| Crystal | Space group | Theory | Calculated bandgap difference (lowest direct − fundamental, DD-RSH-CAM) [eV] |
|---|---|---|---|
| LaWN3 | R3c | DD-RSH-CAM with spin-orbit coupling | 0.26 |
| YSb3S6 | P21/m, #11 | DD-RSH-CAM with spin-orbit coupling | 0.02 |
| GaCdCuS3 | Cm, #8 | DD-RSH-CAM with spin-orbit coupling | 0.00 |
| NbCuK2Se4 | Fddd, #70 | DD-RSH-CAM with spin-orbit coupling | 0.07 |
| AlZn2AgSe4 | I-4, #82 | DD-RSH-CAM with spin-orbit coupling | 0.00 |
| Na3GeTe3 | C2/c, #15 | DD-RSH-CAM with spin-orbit coupling | 0.08 |
| liberite (BeLi2SiO4) | - | DD-RSH-CAM | 0.30 |
| Mg2CdZnO4 | I-42m | DD-RSH-CAM with spin-orbit coupling | 0.00 |
| GeSi2O6 | C2 | DD-RSH-CAM with spin-orbit coupling | 0.18 |
| Sr3Ga3Ge2NbO14 | P321, #150 | DD-RSH-CAM with spin-orbit coupling | 0.10 |
| RhSbTe | P213, #198 | DD-RSH-CAM with spin-orbit coupling | 0.27 |
| MgCaS2 | R-3m, #166 | DD-RSH-CAM | 0.84 |